{"compound": "orthorhombic Mn-Fe-Co compound MnFe5Co2", "space_group": "Cmm2", "method": "MEAM (force field)", "incompressibility [GPa]": 180}
{"compound": "In5GeSe2S2", "space_group": "C2/m", "method": "PET-OMat-S (machine-learned potential)", "incompressibility [GPa]": 40}
{"compound": "Cs2PtF4Cl2", "space_group": "I4/mmm", "method": "PET-MAD-S 1.6+D3(BJ) (machine-learned potential)", "incompressibility [GPa]": 19}
{"compound": "orthorhombic MgCuPI", "space_group": "Pmm2", "method": "DFT-PBEsol", "incompressibility [GPa]": 43}